DFT results

| Compound | System | Method | Remark | Result |
|---|---|---|---|---|
| perovskite GdScO3 | (111) film at +2% biaxial strain, space group P21/c, pseudocubic axes a ≤ b ≤ c, single domain at 0 K and fixed strain | PBEsol | not checked against measurements | orientationally averaged static dielectric constant 26.2; static dielectric constant perpendicular to the film 27.6; zero-frequency relative permittivity along a 24.0; zero-frequency dielectric constant for E ∥ b 24.0; static dielectric constant along c 30.6 |
| monoclinic ZrO2, space group P21/c, with Mg on 6.25% and Nb on 12.5% of cation sites | stress-free, one quasi-random Zr26Nb4Mg2O64 cell | r2SCAN | - | mean static k value at fixed strain 21.4; minimum principal static dielectric constant (clamped, constant strain) 17.5; middle principal static relative permittivity at fixed strain 22.3; largest principal static dielectric constant at fixed strain 24.5 |
| m-Hf0.5Zr0.5O2 (space group P21/c) with substitutional Al at 3.12% and Gd at 3.12% of cation sites plus charge-compensating vacancies at 1.56% of O sites | stress-free, one quasi-random Hf15Zr15AlGdO63 cell | PBEsol | - | mean static k value at fixed strain 19.6; minimum principal static dielectric constant (clamped, constant strain) 16.5; middle principal static relative permittivity at fixed strain 20.7; largest principal static dielectric constant at fixed strain 21.6 |
| rutile-phase TiO2 containing 1 Bi in place of Ti and 1 F in place of O per 16 formula units | lowest arrangement found, stress-free, space group Fmm2, the ideal rutile cell's axes a ≤ b, single domain at 0 K and fixed strain | r2SCAN+rVV10 with PBEsol's Born charges and ε∞ | this method missed its lab check; the rutile cell can't hold a distortion that may lower it; a very soft mode makes the permittivity uncertain along one axis; functionals disagree on whether it's polar; the cell is polar, so this may be a frozen ferroelectric's response; undoped rutile TiO2 comes out much too soft | orientationally averaged static dielectric constant 312; zero-frequency relative permittivity along a 258; zero-frequency dielectric constant for E ∥ b 258; static dielectric constant along c 421 |
| monoclinic (P21/c) Hf0.5Zr0.5O2 with Ba on 6.25% of the cation sites and Nb on 12.5% of the cation sites | stress-free, one quasi-random Hf13Zr13Nb4Ba2O64 cell | r2SCAN | the monoclinic phase is strongly distorted | mean static k value at fixed strain 22.6; minimum principal static dielectric constant (clamped, constant strain) 17.5; middle principal static relative permittivity at fixed strain 23.4; largest principal static dielectric constant at fixed strain 27.0 |
| t-phase HfO2 (P42/nmc) with 6.25% Lu (cation-site basis) and 1.56% compensating O vacancies (O-site basis) | clamped to the polar phase's (111) plane at -2% biaxial strain, in its own lowest orientation, one quasi-random Hf30Lu2O63 cell | r2SCAN | the same calculation in r2SCAN+rVV10 missed its lab check; the tetragonal cell is distorted, and is tetragonal only on average | mean static k value at fixed strain 30.1; static permittivity normal to the film at fixed strain, with its fourfold axis at about 55° to the film's normal 26.8; minimum principal static dielectric constant (clamped, constant strain) 17.9; middle principal static relative permittivity at fixed strain 31.1; largest principal static dielectric constant at fixed strain 41.3 |
| perovskite BaTiO3/CaTiO3 (110) superlattice | 1 and 1 cation planes in turn, stress-free, space group Amm2, pseudocubic axes a ≤ b, single domain at 0 K and fixed strain | LDA | the same calculation in r2SCAN+rVV10 missed its lab check; functionals give different forms of the perovskite cell; the cell is polar, so this may be a frozen ferroelectric's response | orientationally averaged static dielectric constant 44.2; total (electronic + ionic) out-of-plane dielectric constant 36.8; zero-frequency relative permittivity along a 51.5; zero-frequency dielectric constant for E ∥ b 19.9; static dielectric constant along c 61.0 |
| tetragonal (P42/nmc) ZrO2 with Y on 6.25% of the cation sites and W on 3.12% of the cation sites | stress-free, one quasi-random Zr29Y2WO64 cell | PBEsol | the same calculation in r2SCAN+rVV10 missed its lab check | mean static k value at fixed strain 42.9; minimum principal static dielectric constant (clamped, constant strain) 22.8; middle principal static relative permittivity at fixed strain 52.1; largest principal static dielectric constant at fixed strain 53.9 |
| halite-structure MgO with 4 Ga and 2 vacancies on the Mg sublattice per 16 formula units | lowest arrangement found, stress-free, space group C2/m, pseudocubic axes a ≤ b ≤ c, single domain at 0 K and fixed strain | r2SCAN+rVV10 with PBEsol's Born charges and ε∞ | this method missed its lab check; r2SCAN+rVV10 misses the rise in permittivity seen in real (Be,Mg)O films | orientationally averaged static dielectric constant 14.0; zero-frequency relative permittivity along a 10.3; zero-frequency dielectric constant for E ∥ b 10.8; static dielectric constant along c 20.9 |
| monoclinic Hf0.5Zr0.5O2, space group P21/c, with Y on 9.38% and V on 9.38% of cation sites | stress-free, one quasi-random Hf13Zr13Y3V3O64 cell | r2SCAN | - | mean static k value at fixed strain 22.2; minimum principal static dielectric constant (clamped, constant strain) 17.3; middle principal static relative permittivity at fixed strain 23.5; largest principal static dielectric constant at fixed strain 25.8 |
| perovskite BaZrO3:Si (1 Si_Zr per 8 f.u.) | stress-free, space group P1, pseudocubic axes a ≤ b ≤ c, single domain at 0 K and fixed strain | LDA | the same calculation in r2SCAN+rVV10 missed its lab check; a very soft mode makes the permittivity uncertain along one axis; functionals disagree over twofold along one direction; functionals disagree on how polar it is | orientationally averaged static dielectric constant 182; zero-frequency relative permittivity along a 136; zero-frequency dielectric constant for E ∥ b 199; static dielectric constant along c 211 |
| tetragonal (P42/nmc) Hf0.5Zr0.5O2 with N on 3.12% of the anion sites and compensating vacancies on 1.56% of the O sites | clamped to the polar phase's (001) plane at -2% biaxial strain, in its own lowest orientation, one quasi-random Hf16Zr16O61N2 cell | r2SCAN | the same calculation in r2SCAN+rVV10 missed its lab check; the tetragonal cell is distorted, and is tetragonal only on average | mean static k value at fixed strain 34.8; out-of-plane static dielectric constant (constant strain, c axis in plane) 49.1; minimum principal static dielectric constant (clamped, constant strain) 19.9; middle principal static relative permittivity at fixed strain 35.1; largest principal static dielectric constant at fixed strain 49.3 |